{"compound": "Al2Zr2P2F7", "space_group": "I4/mmm, tetragonal", "method": "r2SCAN", "V/N [Å3/atom]": 14.4}
{"compound": "Li7TaO6", "space_group": "R3, rhombohedral", "method": "r2SCAN", "formation energy from the elements [eV per atom]": -2.38}
{"compound": "(116) ScHf2NbGe8 surface", "space_group": "Imm2, orthorhombic", "method": "r2SCAN", "remark": "on the HfNbGe6 side of (116), next to Ge, Nb and Sc", "r2SCAN final-state (FS) energy of H2 split into neighbouring adsorbates [eV]": -0.14}
{"compound": "Hf2TaSi2", "space_group": "P4/mbm", "method": "PBEsol", "V/N [Å3/atom]": 16.8}
{"compound": "Sn (tin)", "space_group": "Ia-3, cubic", "method": "r²SCAN+rVV10", "net magnetic moment μ [μB/atom]": 0.00}
{"compound": "Rb2Zn2ThSeS4", "space_group": "Cmcm", "method": "r2SCAN", "V/N [Å3/atom]": 27.9}
{"compound": "LaFe9Si4", "space_group": "I4/mcm", "system": "(001) surface", "method": "r2SCAN", "surface energy σ [J/m^2]": 1.81}
{"compound": "(211) AgCu2PSe4 surface", "space_group": "I-4, tetragonal", "method": "r²SCAN+rVV10", "remark": "may be polar", "surface energy σ [J/m^2]": 0.45}